{"formula": "polar orthorhombic (Pca21) ZrO2 with Nd on 6.25% of the cation sites and compensating vacancies on 1.56% of the O sites", "case": "(001) thin film, in-plane biaxial strain -2%, one Zr30Nd2O63 quasirandom supercell, homogeneous ferroelectric switching with the path passing through the tetragonal polymorph", "xc": "r²SCAN+rVV10", "remark": "this method missed its lab check; real films switch at far lower fields", "intrinsic coercive field from the path's steepest slope (forward) [MV/cm]": 8.4, "intrinsic coercive field from the path's steepest slope (backward) [MV/cm]": 3.8}
{"formula": "polar orthorhombic (Pca21) Hf0.5Zr0.5O2 with Sr on 3.12% of the cation sites and compensating vacancies on 1.56% of the O sites", "case": "(001) thin film, in-plane biaxial strain -1%, one Zr16Hf15SrO63 quasirandom supercell, homogeneous ferroelectric switching along the polar/spacer layer-exchange path", "xc": "PBEsol", "remark": "the same calculation in r2SCAN+rVV10 missed its lab check; real films switch at far lower fields", "intrinsic coercive field from the path's steepest slope (forward) [MV/cm]": 11.1, "intrinsic coercive field from the path's steepest slope (backward) [MV/cm]": 9.8}
{"formula": "wurtzite ZnS with Cd on 4.17% of the cation sites", "case": "stress-free, one quasi-random Zn46Cd2S48 cell, uniform polarization reversal through the layered hexagonal structure", "xc": "PBEsol", "remark": "the same calculation in r2SCAN+rVV10 missed its lab check; real films switch at far lower fields", "intrinsic coercive field from the path's steepest slope (forward) [MV/cm]": 38.3, "intrinsic coercive field from the path's steepest slope (backward) [MV/cm]": 38.6}
{"formula": "wurtzite AlN with Ga on 16.7% of the cation sites and Y on 16.7% of the cation sites", "case": "stress-free, one quasi-random Al32Ga8Y8N48 cell, uniform polarization reversal through the layered hexagonal structure", "xc": "r²SCAN", "remark": "the same calculation in r2SCAN+rVV10 missed its lab check; real films switch at far lower fields", "intrinsic coercive field from the path's steepest slope (forward) [MV/cm]": 30.4, "intrinsic coercive field from the path's steepest slope (backward) [MV/cm]": 30.4}
{"formula": "anion-doped polar o-ZrO2 with 1.56% of the anion sites occupied by C and 1.56% of the O sites vacant as charge compensation", "case": "mechanically free Zr32CO62 cell, single-domain switching by way of Pbcm, oxygen traversing the cation layers", "xc": "LDA", "remark": "the same calculation in r2SCAN+rVV10 missed its lab check; real films switch at far lower fields", "intrinsic coercive field from the path's steepest slope (forward) [MV/cm]": 16.1, "intrinsic coercive field from the path's steepest slope (backward) [MV/cm]": 16.1}
{"formula": "polar orthorhombic (Pca21) HfO2 with Sc on 6.25% of the cation sites and compensating vacancies on 1.56% of the O sites", "case": "(111) film at -1% biaxial strain, one quasi-random Hf30Sc2O63 cell, uniform polarization reversal with oxygen crossing the cation planes, through Pbcm", "xc": "PBEsol", "remark": "the same calculation in r2SCAN+rVV10 missed its lab check; real films switch at far lower fields", "intrinsic coercive field from the path's steepest slope (forward) [MV/cm]": 18.9, "intrinsic coercive field from the path's steepest slope (backward) [MV/cm]": 19.4}
{"formula": "polar orthorhombic (Pca21) HfO2 with Y on 6.25% of the cation sites and compensating vacancies on 1.56% of the O sites", "case": "(001) thin film, in-plane biaxial strain 0%, one Hf30Y2O63 quasirandom supercell, homogeneous ferroelectric switching with the path passing through the tetragonal polymorph", "xc": "PBEsol", "remark": "the same calculation in r2SCAN+rVV10 missed its lab check; the tetragonal structure is no minimum here, so the path may pass by others; real films switch at far lower fields", "intrinsic coercive field from the path's steepest slope (forward) [MV/cm]": 14.1, "intrinsic coercive field from the path's steepest slope (backward) [MV/cm]": 12.3}
{"formula": "Ge- and Ce-codoped o-ZrO2 (Pca2₁), Ge at 3.12% and Ce at 3.12% of the cation sublattice", "case": "zero stress, single Zr30GeCeO64 SQS, homogeneous polarization switching via the tetragonal phase", "xc": "PBEsol", "remark": "the same calculation in r2SCAN+rVV10 missed its lab check; real films switch at far lower fields", "intrinsic coercive field from the path's steepest slope (forward) [MV/cm]": 7.4, "intrinsic coercive field from the path's steepest slope (backward) [MV/cm]": 7.6}
{"formula": "polar orthorhombic (Pca21) ZrO2 with uncompensated vacancies on 1.56% of the O sites", "case": "(111) film at +2% biaxial strain, Zr32O63 cell, uniform polarization reversal through the tetragonal structure", "xc": "r²SCAN", "remark": "the same calculation in r2SCAN+rVV10 missed its lab check; real films switch at far lower fields", "intrinsic coercive field from the path's steepest slope (forward) [MV/cm]": 7.4, "intrinsic coercive field from the path's steepest slope (backward) [MV/cm]": 7.4}
{"formula": "neodymium-doped wurtzite GaN (25% of cation sites)", "case": "σ = 0, Ga36Nd12N48 SQS (one configuration), homogeneous P reversal, wurtzite → h-BN-like → inverted wurtzite", "xc": "LDA", "remark": "the same calculation in r2SCAN+rVV10 missed its lab check; real films switch at far lower fields", "intrinsic coercive field from the path's steepest slope (forward) [MV/cm]": 29.4, "intrinsic coercive field from the path's steepest slope (backward) [MV/cm]": 28.0}
{"formula": "polar orthorhombic (Pca21) HfO2 with Sr on 3.12% of the cation sites and compensating vacancies on 1.56% of the O sites", "case": "(001) thin film, in-plane biaxial strain +2%, one Hf31SrO63 quasirandom supercell, homogeneous ferroelectric switching along the polar/spacer layer-exchange path", "xc": "r²SCAN+rVV10", "remark": "this method missed its lab check; the path passes a structure below both polar states; real films switch at far lower fields", "intrinsic coercive field from the path's steepest slope (forward) [MV/cm]": 20.2, "intrinsic coercive field from the path's steepest slope (backward) [MV/cm]": 14.2}
{"formula": "polar orthorhombic (Pca21) ZrO2 with Lu on 6.25% of the cation sites and compensating vacancies on 1.56% of the O sites", "case": "(111) layer under equibiaxial strain of 0%, one Zr30Lu2O63 special quasi-random cell, domain-wall-free switching through Pbcm with oxygen displaced across the cation layers", "xc": "PBEsol", "remark": "the same calculation in r2SCAN+rVV10 missed its lab check; real films switch at far lower fields", "intrinsic coercive field from the path's steepest slope (forward) [MV/cm]": 16.5, "intrinsic coercive field from the path's steepest slope (backward) [MV/cm]": 15.1}